Calculated properties

Task: estimate the DFT (r2SCAN) result for Sc<sub>2</sub>Au<sub>2</sub>Zn [P4/mbm, tetragonal].
Answer: imaginary dielectric function ε<sub>2</sub> (interband only) at 3 eV 8.5 and imaginary dielectric function ε<sub>2</sub> (interband only) at 5 eV 5.3

Q: What does DFT (r2SCAN) give for K<sub>4</sub>GeO<sub>4</sub> [P2<sub>1</sub>/c, monoclinic]?
A: The O 2p electron count per atom (filled states) is 5.2 and the centroid of the occupied O 2p PDOS (E<sub>VBM</sub> = 0) is -1.06 eV.